First-principles data

formula	case	theory	remark	Zr 3d5/2 relative binding energy (substrate line set to zero) [eV]
hydroxylated m-ZrO2(001) at a bridging OH coverage of 7.5 nm⁻²	surface Zr atom (bonded to 6 O, and to O of the adsorbate; 1.1 Å below the adsorbate-free surface's top heavy atom) beside the adsorbed product of the step O-H* + Ti(OiPr)4 → O-Ti(OiPr)3* + iPrOH, adsorption density 0.93 nm⁻²	PBEsol ΔSCF on r²SCAN+rVV10 geometries	its lab check passed, but had no case like this; the product may have lower forms; less sure for a transition metal in a compound	-0.12